Calculated properties

optB88-vdW//rev-vdW-DF2 run on the reaction Ta(NH2)* → Ta* + NH2* on N-terminated ε-TaN(10-11) (remark: this method puts whole depositions too far uphill) finished: surface reaction energy ΔE, each adsorbate in its own cell = 0.17 eV
rev-vdW-DF2 run on reaction CH₃CH* + O* → CH₃C* + OH* on the Ni(111) surface (remark: not checked against measurements) finished: surface reaction energy ΔE, each adsorbate in its own cell = -0.41 eV
optB88-vdW//rev-vdW-DF2 run on the reaction Ti(CH3CH(CH3)O)2* → Ti(CH3CH(CH3)O)(CH3C(CH3)O)* + H* on Si-terminated C49-TiSi2(021) (axes a < c < b) (remark: this method puts whole depositions too far uphill; the surface itself rearranges) finished: surface reaction energy ΔE, each adsorbate in its own cell = -0.19 eV
HSE06-D3(BJ)//r2SCAN+rVV10 run on OH-terminated amorphous TiO₂ (4.1 OH nm⁻²), reaction O-H* + Ru(EtCp)2 → O-Ru(EtCp)* + EtCpH (Ru(EtCp)2 = bis(ethylcyclopentadienyl)ruthenium) at a full inhibitor layer of bis(dimethylamino)dimethylsilane (bound by SiMe2(NMe2)2 + H* → SiC4H12N* + C2H7N; 2.0 per nm²), simulation cell cross-section 1.46 nm² (remark: not checked against measurements; one patch of a glass that a learned potential made) finished: reaction energy to the adsorbed products, relative to the separated reactants = 1.25 eV, reaction energy from the separated reactants to the separated products = 1.95 eV
RPBE//r2SCAN+rVV10 run on H-covered Si₀.₂₅Ge₀.₇₅(001)-(2×1) under −3.0% epitaxial strain, commensurate with Si, reaction H* + H* → H2(g) (recombinative desorption) at the two atoms of one dimer (Si-H and Si-H), periodic surface cell, 2.36 nm² (remark: not checked against measurements; one random arrangement of the alloy) finished: E_rxn to fully separated products = 1.70 eV, energy of reaction to the adsorbed products (desorption not included) = 1.72 eV, desorption energy E_des (gaseous product) = -0.01 eV
ωB97M-V//r2SCAN+rVV10 run on amorphous InGaZnO₄ with a surface OH concentration of 6.9 per nm², reaction O-ZrCl3* + H2O → O-ZrCl2(OH)* + HCl (co-reactant's ligand exchange; following O-H* + ZrCl4 → O-ZrCl3* + HCl; the grafted Zr is bonded to one O and one OH of the surface), periodic surface cell, 1.16 nm² (remark: not checked against measurements; one patch of a glass that a learned potential made; other bonds change too; the reference surface relaxed to a lower form) finished: reaction energy from separated reactants to separated products = 0.41 eV, E(adsorbed products) − E(separated reactants), before desorption = 0.09 eV, desorption energy E_des (gaseous product) = 0.31 eV
RPBE//r2SCAN+rVV10 run on bare Cu(111), reaction C2H3O2* + NH3 → AcOH + NH2* at a full inhibitor layer of acetic acid (bound by AcOH → C2H3O2* + ½ H2; 6.7 per nm²), 1.48 nm² cell (remark: r2SCAN+rVV10 missed its lab check on layers' densities and losses) finished: annealed-surface reaction energy, separated reactants to separated products = -0.09 eV
RPBE//rev-vdW-DF2 run on SiF₂I₂(ads) → SiF₂I(ads) + I(ads) on NiSi(111) with mixed Ni/Si termination (remark: not checked against measurements) finished: surface reaction energy ΔE, each adsorbate in its own cell = -1.46 eV
r2SCAN+rVV10//rev-vdW-DF2 run on surface reaction (CH₃)₃CNH₂_ads → (CH₃)₃CNH_ads + H_ads on single-crystal W(110) (remark: not checked against measurements) finished: surface reaction energy ΔE, each adsorbate in its own cell = -1.02 eV
r2SCAN+rVV10//rev-vdW-DF2 run on the reaction CH3CCH2* → CH2CCH2* + H* on Al/Rh-terminated RhAl(110) (remark: not checked against measurements) finished: surface reaction energy ΔE, each adsorbate in its own cell = -0.13 eV
r2SCAN+rVV10 run on Ru (0001), bare, reaction MoO2Cl2 → MoOCl* + O* + Cl* (in which further bonds part too), simulation cell cross-section 1.01 nm² (remark: not checked against measurements; other bonds change too) finished: reaction energy to the adsorbed products, relative to the separated reactants = -3.70 eV
optB88-vdW//rev-vdW-DF2 run on the reaction CoI2* → CoI* + I* on Al/Co-terminated CoAl(110) (remark: this method puts whole depositions too far uphill; the program warned about an electronic state) finished: surface reaction energy ΔE, each adsorbate in its own cell = -0.15 eV